Calculated properties

Q: What does r2SCAN+rVV10 give for TiAl(101) deposited on Si3N4(10−10) (α-silicon nitride structure) (remark: this method failed its lab check)?
A: The separation work is 2.36 J m-2, the adhesion energy W_ad (capped at twice the metal's surface energy) is 2.36 J m-2 and the equilibrium wetting angle θ_eq is 81 deg.

Task: estimate the r2SCAN+rVV10 result for the rhombohedral SrZrN2(10-14)/scheelite CaWO4(112) interface.
Answer: interfacial dipole energy -0.80 eV